DFT results

Calculations on a short-circuited TaN(111)/Al$_{0.86}$Sc$_{0.14}$N(0001)/TaN(111) capacitor with a wurtzite film and N-terminated electrodes (abrupt-interface single-domain slab with 8 cation planes, minority cations forming ordered zigzag chains, film lattice imposed in plane on NaCl-structure TaN, polarization directed toward higher plane numbers) with r²SCAN+rVV10 (remark: not checked against measurements; an electrode reconstructed) yield a polar cation–anion offset (out of plane, cation plane no. 7) of 0.56 Å and a polar cation–anion offset (out of plane, cation plane no. 8) of 0.59 Å.
With r²SCAN+rVV10, we obtain for a wurtzite Zn$_{0.67}$Mg$_{0.33}$O(0001) capacitor with short-circuited Ta(110) electrodes (8 cation planes thick, ordered alloy with zigzag chains of the rarer cation, bcc Ta strained to fit the film, single domain, planes counted from the interface that the polarization points away from) (remark: not checked against measurements; an interface reacted) a polar cation–anion offset (out of plane, cation plane no. 7) of 0.61 Å and a polar cation–anion offset (out of plane, cation plane no. 8) of 0.00 Å.
With r²SCAN+rVV10, we obtain for a shorted capacitor of tetragonal (P4mm) BaTiO3 (001) on SrO-ended SrRuO3(001) and under SrO-ended SrVO3(001) (17 cation planes thick, ending in TiO2, cubic perovskite SrRuO3 and cubic perovskite SrVO3 strained to fit the film, abrupt single-domain model, polarized away from the top interface, planes counted from the interface that the polarization points away from) (remark: not checked against measurements) a polar cation–anion offset (out of plane, cation plane no. 7) of 0.12 Å, a polar cation–anion offset (out of plane, cation plane no. 8) of 0.10 Å, a polar cation–anion offset (out of plane, cation plane no. 9) of 0.12 Å, a polar cation–anion offset (out of plane, cation plane no. 10) of 0.10 Å, a polar cation–anion offset (out of plane, cation plane no. 11) of 0.12 Å and a polar cation–anion offset (out of plane, cation plane no. 12) of 0.10 Å.
With r²SCAN+rVV10, we obtain for a short-circuited IrAl(001)/Al$_{0.67}$Sc$_{0.33}$N(0001)/IrAl(001) capacitor with a wurtzite film and Ir-terminated electrodes (8 cation planes thick, ordered alloy with zigzag chains of the rarer cation, CsCl-type IrAl strained to fit the film, abrupt single-domain model, polarized from bottom to top, with one N moved from the film's outermost layer into the electrode at the bottom interface, one per 83 Å², neutral cell, planes counted from the interface that the polarization points away from) (remark: not checked against measurements; the electrode is strained by up to 5.7%) a polar cation–anion offset (out of plane, cation plane no. 7) of 0.48 Å and a polar cation–anion offset (out of plane, cation plane no. 8) of 0.52 Å.
With r²SCAN+rVV10, we obtain for a shorted capacitor of wurtzite Al0.67Sc0.33N (0001) between Al(111) electrodes (8 cation planes thick, ordered alloy with zigzag chains of the rarer cation, fcc Al strained to fit the film, abrupt single-domain model, polarized from bottom to top, with one N vacancy in the outermost layer at the bottom interface, one per 55 Å², neutral cell, planes counted from the interface that the polarization points away from) (remark: not checked against measurements; an electrode reconstructed) a polar cation–anion offset (out of plane, cation plane no. 7) of 0.50 Å and a polar cation–anion offset (out of plane, cation plane no. 8) of 0.55 Å.
Calculations on a shorted capacitor of wurtzite Al0.67Sc0.33N (0001) on Pt(111) and under Zr-ended ZrN(111) (8 cation planes thick, ordered alloy with zigzag chains of the rarer cation, fcc Pt and rock-salt ZrN strained to fit the film, abrupt single-domain model, polarized away from the top interface, planes counted from the interface that the polarization points away from) with r²SCAN+rVV10 (remark: not checked against measurements) yield a polar cation–anion offset (out of plane, cation plane no. 7) of 0.54 Å and a polar cation–anion offset (out of plane, cation plane no. 8) of 0.59 Å.
With r²SCAN+rVV10, we obtain for a shorted capacitor of wurtzite Al0.86Sc0.14N (0001) between Ti(0001) electrodes (8 cation planes thick, ordered alloy with zigzag chains of the rarer cation, hcp Ti strained to fit the film, single domain, planes counted from the interface that the polarization points away from) (remark: not checked against measurements; an interface reacted) a polar cation–anion offset (out of plane, cation plane no. 7) of 0.59 Å and a polar cation–anion offset (out of plane, cation plane no. 8) of 0.61 Å.